Calculated properties

PBEsol ΔSCF on r²SCAN+rVV10 geometries predicts that a C atom (bonded to 3 H and C) of intact adsorbed EtOH on bare Co(0001) (coverage 1.19 per nm²) (remark: not checked against measurements; the hole is probably overscreened in this small cell) has a core-level C 1s binding-energy shift (relative to C bonded to 3 H and C in gaseous EtOH, after adding the adsorbate-free surface's work function) of -0.71 eV.

ωB97X-D3(BJ) predicts that gaseous MoMe(CO)⁺ (quintet, cation of: carbonyl(methyl)molybdenum) has a shortest Mo-C distance (center to ligand) of 2.064 Å, a longest Mo-C distance (center to ligand) of 2.135 Å and a C-Mo-C angle of 94 degrees.

RPBE//rev-vdW-DF2 gives the reaction MoO(OH)N* + H* → MoON* + H2O* on Mo/N-terminated β-Mo2N(001) (remark: this method puts whole depositions too far uphill) a reaction energy (each species adsorbed separately) of 1.44 eV.

harmonic transition-state theory on RPBE//rev-vdW-DF2 predicts that splitting of CCCH$_2$CH(O)CC* into co-products CCCH$_2$CHO* and C2* on the (110) face of tungsten (remark: the barrier may be too low, as DFT didn't follow the whole path) has a log10 of the forward rate constant in s⁻¹ (200 °C) of 8.2, a log10 of the forward rate constant in s⁻¹ (300 °C) of 9.2, a log10 of the forward rate constant in s⁻¹ (400 °C) of 9.9 and a log10 of the backward rate constant in s⁻¹ (300 °C, per site at unit coverages) of 5.4.

r²SCAN on r²SCAN+rVV10 geometries predicts that a T-phase (P42/nmc) ZrO$_2$ (101) film with 5 layers of metal ions and vacuum on both sides (indexed with a = 3.6 Å, b = 3.6 Å, c = 5.2 Å, 4 × (O → 2 F) per 45 Å² surface cell on each side) (remark: not checked against measurements; it may have no barrier to the lower form; only metastable) has a surface energy (mean of both faces, relative to the crystal and free HF and H2O at 0 K) of -1.08 J/m2, an energy relative to the bulk monoclinic (P21/c) phase and free HF and H2O at 0 K of -226.5 meV per cation, an energy change from the bare film (per O replaced by 2 F, taking up HF and giving off H2O, negative if favorable) of -1.645 eV and a magnitude of the difference between its faces' vacuum levels of 0.00 eV.

DFT (r2SCAN) predicts that aluminum interstitial in amorphous Ti$_{42}$Si$_8$N$_{50}$ (atom relaxed after insertion at the largest voids, unweighted mean over sites) (remark: a learned potential made the glass) has a Bader charge of Al (at the easiest hop's saddle) of 2.07 e, a Bader volume of Al (at the easiest hop's saddle) of 6.6 Å³, a magnetic moment of Al (at the easiest hop's saddle) of 0.0 μB and a distance from Al to its nearest atom (at the easiest hop's saddle) of 1.84 Å.

rev-vdW-DF2 predicts that the band of the Si-O stretch of O bonded to two In and Si (one mode per cell) at the reacting site after the step O-H* + SiMe3(NMe2) → O-SiMe3* + HNMe2 on hydroxylated cubic bixbyite In$_2$O$_3$(111) at a bridging OH coverage of 3.4 per nm² (slab model with a cell area of 1.8 nm²) (remark: not checked against measurements; the product may have lower forms) has an infrared intensity (per cell, field normal to the surface) of 180 km/mol.

rev-vdW-DF2 predicts that an adlayer of NH3 on Al/Sc-terminated Al3Sc(111) (1.16 nm² cell) has a work function (5.2 per nm²) of 2.22 eV and a mean Bader charge per adsorbate (5.2 per nm²) of -0.12 e.

hybrid DFT (HSE06) gives substitutional C on the Si site near the SiO$_2$/4H-SiC(1$\bar{1}$00) interface (on the 4H-SiC side, 2.0 Å from interface 1, site with 4 C nearest neighbors) (remark: one site in one model; this method missed its lab check) a transition level above valence band of 4H-SiC (+1/0) of 0.44 eV, a transition level below conduction band of 4H-SiC (+1/0) of 2.69 eV, a transition level above valence band of amorphous SiO2 (+1/0) of 2.59 eV, a transition level below conduction band of amorphous SiO2 (+1/0) of 4.88 eV, a transition level above valence band of 4H-SiC (0/-1) of 3.08 eV and a transition level below conduction band of 4H-SiC (0/-1) of 0.05 eV.

r²SCAN with HSE06 band edges gives an interstitial argon atom ($\mathrm{Ar_{i}}$) in rutile SnO$_2$ (using elemental reference phases for the atomic chemical potentials) (remark: a lower state may be missing; not checked against measurements) a formation energy with Fermi level in mid gap of 7.59 eV and a most stable charge with Fermi level in mid gap of 0.00 e.

DFT (r2SCAN) predicts that a Zn atom (bonded to 4 O; to 5 O without the defect; 2.22 Å from the defect) at an O vacancy (charge 0; the missing O was bonded to 2 In and 2 Zn; nearest metals In at 1.7 Å, In at 2.2 Å, Zn at 2.2 Å, Zn at 2.6 Å and In at 3.4 Å) in amorphous In-Ga-Zn oxide (In:Ga:Zn = 4:2:3) (remark: not checked against measurements; a learned potential made the glass; with the core hole its sign may differ) has an initial-state Zn 1s binding-energy shift (relative to its element's mean in the defect-free film) of 0.28 eV and an initial-state Zn 1s binding-energy shift (relative to the same atom without the defect) of 0.49 eV.

PBEsol on r²SCAN geometries predicts that lithium interstitial in amorphous Na$_2$Si$_2$O$_5$ (net charge +1, mean of the cells) (remark: not checked against measurements; a learned potential made the glass) has a barrier to migrate 10 Å from its lowest site of 1.22 eV.

transition-state theory on HSE06-D3(BJ)//r²SCAN+rVV10 gives the reaction O-Hf(OEt)3* → O-HfH(OEt)2* + MeCH=O (β-hydride elimination; following O-H* + Hf(OEt)4 → O-Hf(OEt)3* + EtOH; the grafted Hf is bonded to one O and one OH of the surface) on α-cristobalite SiO2(101) with 4.9 single silanols per nm² (1.63 nm² cell) (remark: not checked against measurements; the products lie above the transition state; the saddle may be that of another motion) a log10 of the rate constant of crossing the barrier in s⁻¹ (100 °C) of -13.9, a log10 of the rate constant of crossing the barrier in s⁻¹ (200 °C) of -8.3, a log10 of the rate constant of crossing the barrier in s⁻¹ (300 °C) of -4.6 and a log10 of the rate constant of crossing the barrier in s⁻¹ (400 °C) of -2.0.

rev-vdW-DF2//r²SCAN+rVV10 gives the reaction O-H* + MoO2Cl2 → O-MoO2Cl* + HCl at a full inhibitor layer of 3-hexyne (bound by hexyne + H* → C6H11*; 2.7 per nm²), less one molecule per cell, on OH-terminated amorphous TiO$_2$ (4.1 OH nm⁻²) (1.46 nm² periodic slab model) (remark: not checked against measurements; one patch of a glass that a learned potential made; the separated products may be too high) a reaction energy (from the separated reactants to the separated products) of -0.30 eV.

PBEsol ΔSCF on r²SCAN+rVV10 geometries gives a C atom (bonded to 3 H and C) of intact adsorbed EtSH on clean Cu(111) surface (1.14 nm⁻² coverage) (remark: its lab check passed, but had no case like this; the hole is probably overscreened in this small cell) a core-level C 1s binding energy (from the Fermi level, calibrated to one measured line) of 285.02 eV.

HSE06 on r²SCAN geometries predicts that the Mg primary knock-on atom (PKA) in MgO (Fm$\bar{3}$m, no. 225) (E$_{PKA}$ = 35.7 eV, one run, T = 0 K, 184 atoms, CN = 6 (O), initial velocity ≈3° off [110] and 43° off the PKA→bonded neighbor vector, impact parameter b = 0.1 Å to Mg 3.0 Å ahead) (remark: not checked against measurements) has a potential energy over the perfect crystal's (at the trajectory's highest frame) of 22.15 eV.

DFT (r2SCAN) gives Mn at the (10-11)[1-210] symmetric tilt grain boundary in hcp Ru (substituting for Ru, 1.52 solute atoms per nm²) (remark: the functionals differ on the solute's moment) a magnetic moment of the Mn solute of 2.97 μB.

one-shot HSE06 on r²SCAN+rVV10 orbitals and geometries gives an unsupported ultrathin film of alpha-phase Al$_2$O$_3$ (corundum, R$\bar{3}$c) consisting of 8 cation layers parallel to (01$\bar{1}$2) (indices for (a, b, c) = (4.8, 4.8, 13.0) Å, 2 HF(ads) per 24 Å² on each side) (remark: not checked against measurements; sensitive to the arrangement of H; the k-mesh can miss a band edge) an ionisation energy (mean of both faces) of 10.71 eV, an electron affinity (mean of both faces) of 2.44 eV and a theoretical band gap (counting any surface states) of 8.27 eV.

CCSD(T)//ωB97X-D3(BJ) gives the gas-phase dissociative electron attachment e⁻ + n-C6H14 → nBu + C2H5⁻ (parent molecule: hexane) (remark: not checked against measurements) a thermochemical threshold energy at 0 K of 3.96 eV.

rev-vdW-DF2 gives the conversion of surface-bound IrCl(CO)$_3$ and AlH$_2$ into surface-bound Ir(CO)$_3$ and AlH$_2$Cl on Ir(111) (remark: this method puts whole depositions too far uphill; a bond is so stretched that an adsorbate may be little more than its pieces) a reaction energy (each species adsorbed separately) of -1.23 eV.

transition-state theory with Eckart tunneling on ωB97M-V//ωB97X-D3(BJ) gives the gas-phase reaction Mo(cyclo[CH2CHCHCHCHCHCH])(CO)2 + Si(OH)2(OSiH3)2 → MoH(cyclo[CH2CHCHCHCHCHCH])(OSi(OH)(OSiH3)2)(CO)2 (second reactant: a molecular model of a geminal silanol; surface modeled: silica) (remark: not checked against measurements; overstated, as the saddle lies below the reactants) a log10 of the rate constant in cm³ molecule⁻¹ s⁻¹ (100 °C, high-pressure limit) of -16.4, a log10 of the rate constant in cm³ molecule⁻¹ s⁻¹ (200 °C, high-pressure limit) of -16.5, a log10 of the rate constant in cm³ molecule⁻¹ s⁻¹ (300 °C, high-pressure limit) of -16.6 and a log10 of the rate constant in cm³ molecule⁻¹ s⁻¹ (400 °C, high-pressure limit) of -16.6.

LAK on r²SCAN geometries predicts that an O atom (bonded to 1 In and 2 Ga at 1.85 to 2.10 Å) in InGaZnO$_4$ in a low-density amorphous state at 4.75 g/cm³ (defect-free, melt-quenched sample 1) (remark: such values missed their lab check; a learned potential made the glass) has a quadrupole coupling C_Q of ¹⁷O of 5.57 MHz.

LAK on r²SCAN geometries predicts that an O atom (bonded to 2 In and 1 Ga; to 2 In and 2 Ga without the defect; 2.25 Å from the defect) at an O vacancy (charge 0; the missing O was bonded to 1 In and 2 Ga; nearest metals Ga at 1.6 Å, Ga at 1.8 Å, In at 2.2 Å, Ga at 3.2 Å and Ga at 3.5 Å) in a-InGaO (In:Ga = 1:2) (remark: such values missed their lab check; a learned potential made the glass) has a quadrupole coupling C_Q of ¹⁷O of -4.87 MHz.

DD-RSH-CAM gives interstitial As in rutile GeO2 (P42/mnm) a distance from the As atom to its nearest neighbour, O (charge +3) of 1.72 Å and a distance from the As atom to its nearest neighbour, O (charge +1) of 1.86 Å.